DFT results

DFT (r2SCAN) gives MgHfPtZn (P42/mmc) an electronic density of states near the Fermi level (within about 0.4 eV) of 0.400 states/eV per atom. LAK predicts that tetragonal Hf₄Pd₂AgAu₅ (I4mm, #107) (I4mm order with 40% unlike pairs) has an electronic density of states near the Fermi level (within about 0.4 eV) of 0.278 states/eV per atom. DFT (LDA) predicts that orthorhombic InB₆N₄As₃ (Imm2, #44) has an electronic density of states near the Fermi level (within about 0.4 eV) of 0.062 states/eV per atom. DFT (LDA) gives B5AlN4Sb2 (R3) an electronic density of states near the Fermi level (within about 0.4 eV) of 0.084 states/eV per atom.